{"formula": "baddeleyite-type hafnium oxide", "case": "Sr–Sn complex (Sr_{Hf}–Sn_{Hf}), charge -1, spin 1/2, about C1 symmetry, nucleus: Hf with 7 O at 2.03 to 2.29 Å, 2.14 Å from the atom with the most spin", "xc": "PBEsol on HSE06 geometries", "remark": "this charge is never the stable one; the isotropic part lacks core polarization", "isotropic hyperfine coupling constant of ¹⁷⁷Hf [MHz]": -7.21, "¹⁷⁷Hf anisotropic hyperfine parameter b (A∥ = a + 2b) [MHz]": 1.45}